Simulation summary

Q: What does r2SCAN with HSE06 band edges give for interstitial Zr in Ba2Zr7O16 [R-3] (remark: further charges may be stable)?
A: The (1+/0) defect level above the top of the valence band is 4.58 eV and the (1+/0) defect level below the bottom of the conduction band is 0.84 eV.

Q: What does r2SCAN+rVV10 give for BiInS2 [C2/m]?
A: The minimum indium–sulfur bond distance d_min is 2.55 Å and the minimum bismuth–sulfur bond distance d_min is 2.70 Å.

Task: estimate the r2SCAN result for the (110) surface of ZnRuO4 [P2/c] (ending in 2 O over ZnRu).
Answer: surface energy per unit area 0.63 J/m²

Q: What does r2SCAN with HSE06 band edges give for Cl_O in AlWO4 [C2/m] (Wyck. 4i, x/a = 0.1, y/b = 0, z/c = 0.8) (remark: further charges may be stable)?
A: The PL band width W(300 K) for hole capture by the 0 state is 0.59 eV.

Task: estimate the r2SCAN+rVV10 with HSE06 band edges result for Vac_K in K3AlAs2 [P-1] (Wyck. 2i, x/a = 0.22, y/b = 0.58, z/c = 0.26) (remark: further charges may be stable).
Answer: unpaired electron count at charge 0 1 and unpaired electron count at charge -1 0.00

Task: estimate the r2SCAN result for a chemically disordered alloy of Mn0.733Ga0.267Ni [Pm-3m] (remark: The cell didn't keep the structure that is given, since it was strained by 5%, so its values are those of a distorted form).
Answer: mean bond length dav(Mn–Ni) 2.52 Å and mean bond length dav(Ga–Ni) 2.51 Å

Q: What does r2SCAN with HSE06 band edges give for N_O in MgTe2O5 [Pbcn] (Wyckoff 4c, x = 0, y = 0.44, z = 0.25, in the chemical potential limit that most favors the defect) (remark: further charges may be stable)?
A: The charge-state 0 formation energy (EF at the VB maximum) is 3.54 eV and the charge-state -1 formation energy (EF at the VB maximum) is 4.11 eV.

Task: estimate the HSE06 result for N on Se's site next to a vacancy of Se in zinc-blende ZnSe [F-43m].
Answer: metastable (1+/0) defect level above the top of the valence band 2.20 eV, metastable (1+/0) defect level below the bottom of the conduction band 0.22 eV, metastable (0/1−) defect level above the top of the valence band 1.19 eV and metastable (0/1−) defect level below the bottom of the conduction band 1.23 eV

Q: What does r2SCAN give for the TaNiGa (100) surface [F-43m] (outermost layer Ni, subsurface TaGa, from the bulk band edges)?
A: The EA is 4.34 eV.

Task: estimate the HSE06 result for the (110) surface of BeZnGe2As4 [I-4] (ending in As over ZnGe, from the bulk band edges).
Answer: IP 5.24 eV

Task: estimate the r2SCAN result for a chemically disordered alloy of Sn0.5Ir0.5O2 [P42/mnm] (remark: Its Ir was calculated without spin, though such an ion may have a moment. In our three tests the state with spin was the lower, so these values may be a wrong state's).
Answer: volume per atom 11.4 Å³ per atom

Task: estimate the HSE06 result for the SrW2O6 (021) surface [C2/m] (outermost layer O, subsurface O and W, from the bulk band edges).
Answer: IP 4.80 eV

Q: What does HSE06 give for the MgZn4Se5 (10-10) surface [P3m1] (outermost layer Zn5Se5, subsurface Mg2Zn3Se5, from the bulk band edges)?
A: The EA is 3.99 eV.

Task: estimate the r2SCAN with HSE06 band edges result for Li_Ca in Ca5ZnO6 [C2/m] (4g (0, 0.34, 0), in the defect's most favourable growth limit).
Answer: formation energy with the Fermi level at midgap -0.42 eV

Q: What does r2SCAN+rVV10 with HSE06 band edges give for Vac_Zn in Cd7ZnTe8 [F-43m] (remark: further charges may be stable)?
A: The (2+/0) defect level above the top of the valence band is 0.18 eV, the (2+/0) defect level below the bottom of the conduction band is 1.43 eV, the (0/2−) defect level above the top of the valence band is 0.28 eV and the (0/2−) defect level below the bottom of the conduction band is 1.33 eV.

Task: estimate the r2SCAN result for the Cu2ZnGeTeS3 (20-1) surface [Cm] (outermost layer Cu2TeS, subsurface Zn).
Answer: E_vac − EF 5.24 eV

Q: What does r2SCAN give for the CaMg4Sn2 (100) surface [P42/mnm] (outermost layer a half-occupied layer of Ca, subsurface Mg)?
A: The Δz of surface Ca (positive away from the slab center) is -0.48 Å.

Task: estimate the r2SCAN with HSE06 band edges result for O_i in Dy(IO3)3 [P21/c] (remark: 4f levels left out).
Answer: (1−/2−) defect level above the top of the valence band 2.81 eV and (1−/2−) defect level below the bottom of the conduction band 2.09 eV

Task: estimate the r2SCAN with HSE06 band edges result for Cr_Zr in SrZrF6 [Cmme].
Answer: emission bandwidth at 300 K for electron capture by a center of charge 0 0.92 eV

Task: estimate the r2SCAN result for BaZnF4 [Cmc21].
Answer: minimum zinc–fluorine bond distance d_min 1.96 Å and minimum barium–fluorine bond distance d_min 2.64 Å

Q: What does r2SCAN+U give for the (110) surface of Li3TiF6 [C2/c] (ending in 3 F (out of 4 F) over 2 F, from the bulk band edges)?
A: The IP is 4.84 eV.

Q: What does r2SCAN give for the (N_O + N_O) complex in InGaZnO4 [P2/m] (modeled as an ordered alloy) (remark: the host may rearrange around N_O(+2))?
A: The binding energy (energy released on pairing) for N_O[0] + N_O[2+] ⇌ (N_O-N_O)[2+] is 2.41 eV.

Q: What does HSE06 give for Vac_Ge in rutile GeO2 [P42/mnm] (remark: v_Ge(0) can rearrange into a lower defect; the host may rearrange around v_Ge(0); v_Ge can rearrange into a lower defect)?
A: The magnetic moment (q = 0) is 2 Bohr magnetons.

Q: What does HSE06 give for the AlRhO3 (10-10) surface [P63/mmc] (outermost layer AlO2, subsurface Rh2O2, from the bulk band edges)?
A: The EA is 2.56 eV.